Calculated properties

magnesium aluminium oxide spinel, Sn replacing Al by DD-RSH-CAM => nearest-neighbour Sn–O distance, charge state +1 2.02 Å, magnitude of the Sn displacement from its lattice site for defect charge +1 0.00 Å, nearest-neighbour Sn–O distance, charge state -1 2.17 Å, magnitude of the Sn displacement from its lattice site for defect charge -1 0.24 Å, nearest-neighbour Sn–O distance, charge state -3 2.31 Å, magnitude of the Sn displacement from its lattice site for defect charge -3 0.03 Å